When the (10-10) Au1 In1 Tb1 surface (P-62m) (outermost layer half a layer of Au1 In1 Tb1, subsurface In) is calculated with r2SCAN, the shift of the outer Au atoms toward the vacuum, relative to the slab midplane is -0.24 Å, the shift of the outer In atoms toward the vacuum, relative to the slab midplane is 0.36 Å and the shift of the outer Tb atoms toward the vacuum, relative to the slab midplane is -0.30 Å.
We ran r2SCAN with HSE06 band edges on Al on Ga's site in Ga3AlN4 (P-43m) (in the growth that favours it most) and found that its formation energy (EF = Eg/2) is -0.03 eV.
When the (100) Ga2 In1 Mg2 surface (P4/mbm) (outermost layer Ga, subsurface Mg) is calculated with r2SCAN, the vacuum work function is 3.90 eV.
When interstitial H in Y2MgSe4 (Fd-3m) is calculated with HSE06, the (+/-) thermodynamic transition level above the valence band edge is 1.47 eV and the (+/-) thermodynamic transition level below the conduction band edge is 0.70 eV.
We ran r2SCAN on the (001) Ag1 Au2 Mg2 Sc2 Zn1 surface (P-4m2) (outermost layer AuZn, subsurface ScMg and, on the other side, outermost layer ScMg, subsurface AgAu) and found that its mean surface energy γ is 1.47 J m-2 and its azimuthally averaged mean surface stress (tensile > 0) is 1.2 N/m.
We ran r2SCAN with HSE06 band edges on substitutional chlorine on the oxygen site in Ga1 La3 O6 (Cmc21) (lattice site 4a (0 0.45 0.7), growth environment most favourable for its incorporation) and found that its formation energy (EF = Eg/2) is 1.02 eV.
We ran r2SCAN on the (10-1) Bi2 O7 Y2 surface (P21) (outermost layer O, subsurface Bi) and found that its shift of the outer O atoms toward the vacuum, relative to the slab midplane is -0.15 Å.
We ran r2SCAN+rVV10 on In1 S3 Si1 (P-31m) and found that its energy of exfoliation is 15.6 meV/Å², its exfoliation energy E_exf is 52 meV/atom, its interlayer binding energy for an energetically more favourable stacking is 16.6 meV/Å² and its ionization potential (IP) of the isolated layer is 6.61 eV.
When Ca2 I6 Sn1 (P-31m) is calculated with HSE06, the theoretical band gap of the monolayer is 3.84 eV.
We ran r2SCAN+U on the (110) Mg4 O5 V1 surface (I4/m) (outermost layer MgO, subsurface MgO and VO) and found that its specific surface energy is 1.85 J m-2.
We ran r2SCAN on the (101) Cr1 La2 N4 surface (Pnma) (outermost layer 2 N, subsurface La) and found that its shift of the outer N atoms toward the vacuum, relative to the slab midplane is -0.18 Å.
When the (010) Ga1 K3 Te3 surface (P21/c) (outermost layer KTe, subsurface KTe and K, from the bulk band edges) is calculated with r2SCAN+rVV10, the E_vac − E_VBM is 4.56 eV.
When the (011) surface of CsHSi2O5 (Pnma) (ending in half a plane of H over O) is calculated with r2SCAN, the position of filled surface states above the valence band edge is 1.21 eV, the depth of empty surface states below the conduction band minimum is 0.18 eV and the isotropic part of the surface stress tensor (positive for tension) is 0.3 N/m.
When selenium vacancy migration in Se1 Ta2 (P4/nmm) (path: the easiest) is calculated with r2SCAN+rVV10 on a learned potential's paths, the migration energy barrier is 1.54 eV.
When diffusion of zirconium-site nickel via zirconium vacancies in N1 Zr1 (Fm-3m) (rock-salt) is calculated with r2SCAN, the energy barrier for three-dimensional migration is 2.63 eV and the maximum saddle-point energy of jumps in which the solute moves is 2.63 eV.
We ran r2SCAN on double perovskite NaLa2IrO6 and found that its hull distance is 0.0 meV/atom, its cohesive energy per atom is 5.82 eV per atom, its crystal density is 7.31 g/cc and its ΔEf with SOC is -2.528 eV per atom.